Calculated properties

Compound & Symmetry & System & Theory & Remark & Result \\
\hline
the gas-phase dissociative electron attachment e⁻ + SiMe2(SiH3) → SiMe(SiH3)⁻ + CH3 & - & - & PBE0-D3(BJ)//ωB97X-D3(BJ) & not checked against measurements & thermodynamic threshold (T = 0 K) 1.58 eV \\
aqueous cleavage of the Si-Si bond of SiH-Si under the dimer of a nine-atom cage cut from Si(100) and capped with H (a cluster model of silicon) by HF & - & 3 further explicit waters, etchant at 1 mol/L, direct path with no adduct & ωB97M-V/C-PCM//B3LYP-D4 & this method missed its lab check; the change with temperature is unreliable; rough, as its top isn't a saddle & log10 of the per-bond transition state theory rate in s⁻¹ at 80 °C in 1 M etchant -7.8 \\
Mo & #229 & Mg solute substituting for Mo at the screw dislocation with Burgers vector 1/2⟨111⟩, Burgers vector 1/2⟨111⟩, line along ⟨111⟩, one defect per 8.1 Å of line & PBEsol & the same calculation in r2SCAN missed its lab check in other metals & binding energy to the dislocation (positive = attractive) 0.36 eV \\
SiC_ad → C$_{ad}$ + Si_ad on the (0001) surface of Ru & - & - & non-spin-polarized r2SCAN+rVV10//rev-vdW-DF2 in VASP & the same calculation in rev-vdW-DF2 missed its lab check; these minima needn't be the lowest & E$_a$,fwd (from the adjacent pre-TS minimum) 0.392 eV; E$_a$,rev from the local minimum directly following the TS 0.486 eV \\
GaP(001) 2×2 surface under H coverage & - & reaction GaCH3(g) + H* → GaH(CH3)* (insertion in a surface bond) at a surface P atom, one H on each dimer, 1.18 nm² cell & ωB97M-V//r2SCAN+rVV10 & not checked against measurements & E$_{ads}$ of the unreacted molecule (negative = bound) -0.50 eV; energy of the product relative to the separated reactants -1.48 eV \\
amorphous In-Ga-O with In:Ga = 1:1 & - & O atom (bonded to 3 In and 1 Ga at 1.91 to 2.27 Å), defect-free, quenched sample 2 & HSE06 on r2SCAN geometries & such values missed their lab check; a learned potential made the glass & C_Q(¹⁷O) -0.91 MHz \\
gaseous SnF3Br & - & name: bromotrifluorotin & binary-encounter-Bethe (BEB) theory on Hartree-Fock orbitals with an ωB97M-V threshold & not checked against measurements & total electron ionization cross section at 15 eV 0.603 Å²; total electron ionization cross section at 20 eV 2.07 Å²; total electron ionization cross section at 30 eV 4.96 Å²; total electron ionization cross section at 50 eV 7.68 Å²; total electron ionization cross section at 70 eV 8.58 Å²; total electron ionization cross section at 100 eV 8.75 Å² \\
pair of neutral He and Lu atoms in vacuum & - & lowest electronic state found, relative to the separate atoms & scalar-relativistic LDA & not checked against measurements & two-body interaction energy at 1.4 Å separation 3.880 eV; two-body interaction energy at 1.5 Å separation 2.486 eV; two-body interaction energy at 1.6 Å separation 1.597 eV; two-body interaction energy at 1.8 Å separation 0.689 eV; two-body interaction energy at 2 Å separation 0.338 eV; two-body interaction energy at 2.2 Å separation 0.190 eV \\
amorphous Ga-Zn-O with Ga:Zn = 1:5 & - & O atom (bonded to 4 Zn at 1.93 to 2.07 Å), defect-free, quenched sample 2 & r2SCAN with semicore states & such values missed their lab check; a learned potential made the glass & C_Q(¹⁷O) -3.22 MHz \\
body-centred cubic W(001) / O / body-centred cubic W(001) stack with O at 14.9 × 10¹⁴ cm⁻² & - & listed from the bottom up, close-packed rows parallel & r2SCAN & an idealized interface & Bader net charge per nm² of interface, O -18.2 e/nm² \\
H at the Mo(110)/TaN(0001) coincidence interface with Ta-terminated WC-type TaN & - & one solute atom per 1.05 nm², matched at 15:14 surface cells, rotated by 0.4°, TaN strained by 1.4% and -0.7% & r2SCAN & not checked against measurements; an idealized interface, with no sites tried inside the TaN; the host has moments that may be an artifact & E$_{seg}$,FS (interstitial site in bulk Mo, solute on the Mo fracture surface, negative if favourable) -1.40 eV \\
Q³ α-cristobalite SiO$_2$(101) surface (4.9 SiOH nm⁻²) & - & band of the O-H stretch of OH bonded to Si (3 modes per cell) at the reacting site before the step O-H* + MoOCl4 → O-MoOCl3* + HCl, 1.6 nm² cell & r2SCAN+rVV10 & not checked against measurements & IR intensity per cell with the field normal to the surface 11 km/mol \\
gas-phase reaction CH2C(NH2)NH2 → CH2CNH + NH3 & - & - & rev-vdW-DF2//PBE0-D3(BJ) & not checked against measurements & ΔH$_{rxn}$ at 298 K 90.7 kJ/mol \\
amorphous In-Ga-Zn oxide (In:Ga:Zn = 2:1:2) & - & O atom (bonded to 3 In; 3.89 Å from the defect) at an O vacancy holding one H (charge -1; as H on metal; the missing O was bonded to 1 In, 1 Ga and 1 Zn; nearest metals Ga at 1.8 Å, Zn at 2.0 Å, In at 2.5 Å, Zn at 3.0 Å and Zn at 3.3 Å) & r2SCAN & such values missed their lab check; a learned potential made the glass; it may ionize in a larger cell; metals trap two of the electrons, and in HSE06 such forms are almost never as stable as charge +1; includes a lasting rearrangement of the glass & C_Q(¹⁷O) 4.87 MHz; η$_Q$ 0.35 \\
TiN(100) (clean surface) & - & reaction Ru(tmm)(CO)3 → Ru(tmm)(CO)2* + CO* (Ru(tmm)(CO)3 = tricarbonyl(trimethylenemethane)ruthenium) at a full inhibitor layer of pyridine (bound by pyridine → C5H4N* + ½ H2; 4.5 per nm²), less one molecule per cell,, 1.78 nm² cell, gas at 10 Pa & transition-state theory on r2SCAN+rVV10 & not checked against measurements; the product can fall back, so it assumes a further step that takes 1 s; with estimated vibrations & base-10 logarithm of the per-site net rate in s⁻¹ at 150 °C, assuming no competing reactions -19.1; base-10 logarithm of the per-site net rate in s⁻¹ at 250 °C, assuming no competing reactions -16.6; base-10 logarithm of the per-site net rate in s⁻¹ at 350 °C, assuming no competing reactions -16.0 \\
cyclo[C(CH2CH3)(O)CCCHCH]* → CH3CH2C(C)(O)CHCHC* on Rh(211) & - & - & r2SCAN+rVV10//rev-vdW-DF2 & the same calculation in rev-vdW-DF2 missed its lab check; the slab's lower magnetic state isn't used & barrier height from the adsorbed reactant to the transition state 0.49 eV \\
MoO on the Si-terminated (110) surface of Mo$_5$Si$_3$ & - & - & r2SCAN+rVV10//rev-vdW-DF2 & the same calculation in rev-vdW-DF2 missed its lab check & formation energy with Mo(s), H$_2$O(g) and H$_2$(g) as reference states 0.28 eV \\
InGaZnO$_4$ (amorphous) & - & Ga atom (bonded to 4 O; 3.69 Å from the defect) at an O vacancy (charge 0; the missing O was bonded to 3 In and 1 Ga; nearest metals In at 1.5 Å, In at 2.1 Å, Ga at 2.5 Å, In at 2.8 Å and Ga at 3.5 Å) & r2SCAN & such values missed their lab check; a learned potential made the glass & ⁷¹Ga C_Q -12.4 MHz; η$_Q$ 0.38 \\
4H-CSi & #186 & silicon-on-carbon antisite defect, 4H polytype, charge +1, spin 1/2, on the quasi-cubic site of C, about C1 symmetry, nucleus: Si with 4 C at 1.88 to 1.90 Å, 4.78 Å from the atom with the most spin & r2SCAN on HSE06 geometries & - & N↑ − N↓ in the atom's Voronoi cell 0.013 electrons \\
overlayer of CH$_3$O on Si-terminated TiSi(210) (b < c < a setting) & - & 0.97 nm² cell & r2SCAN+rVV10//rev-vdW-DF2 & not checked against measurements; the surface itself rearranges; at best metastable in rev-vdW-DF2; may be far too high, as forms that rebuild the surface were set aside & coverage-dependent average formation energy per adsorbate, θ = 14.4 nm⁻², relative to CH$_4$, H$_2$O and H$_2$ in the gas phase 1.23 eV \\
Ba-substituted polar orthorhombic Hf$_{0.5}$Zr$_{0.5}$O$_2$ with Ba on 3.12% of cation sites and 1.56% of the O sites vacant to compensate it & - & (111) film at +3% biaxial strain, one quasi-random Zr16Hf15BaO63 cell, single domain, axis 1 the long one and 3 along the polarization as counted from fluorite & LDA & not checked against measurements & e$_{31}$ -2.15 C/m²; e$_{32}$ -1.94 C/m²; e$_{15}$ -0.41 C/m²; e$_{24}$ 0.70 C/m² \\
the reaction Ti(C2H5)CpCl2* → Ti(C2H4)CpCl2* + H* on Al-terminated γ-TiAl(110) & - & - & harmonic transition-state theory on r2SCAN+rVV10//rev-vdW-DF2 & the same calculation in rev-vdW-DF2 missed its lab check on barriers; the energy of spin polarization is rev-vdW-DF2's; the barrier may be too low, as DFT didn't follow the whole path; the barrier may be far too high, as the path may not begin at the reactant's lowest pose; the slab's lower magnetic state isn't used & log10(k$_f$/s⁻¹) at 200 °C 1.8; log10(k$_f$/s⁻¹) at 300 °C 3.6; log10(k$_f$/s⁻¹) at 400 °C 4.9; common logarithm of the rate constant of the back reaction in s⁻¹ per site, at 300 °C and unit coverages 4.4 \\
polar dissociation of an isolated CoO(OH) molecule to Co(OH)⁺ and O⁻ by electron impact & - & - & ωB97M-V//ωB97X-D3(BJ) & not checked against measurements; unsure, as CCSD(T) disagrees & thermodynamic threshold (T = 0 K) 10.68 eV \\
amorphous Si$_3$N$_4$ film surface with NH$_2$ and NH site densities of 4.3 and 4.3 nm⁻², respectively & - & (1-ethyl-1,4-cyclohexadiene)(ethylbenzene)ruthenium adsorbed on a full inhibitor layer of butanal (bound by butanal → C4H8O*; 0.9 per nm²), 1.16 nm² cell & optB88-vdW//r2SCAN+rVV10 & not checked against measurements; one patch of a glass that a learned potential made; the slab has a lower form & molecular adsorption energy (negative if bound) -1.30 eV \\